Task: estimate the r²SCAN result for CuPd<sub>4</sub>Mg<sub>3</sub> [R-3m].
Answer: worst-axis ρ<sub>0λ</sub> 11.4 ×10⁻¹⁶ Ω m²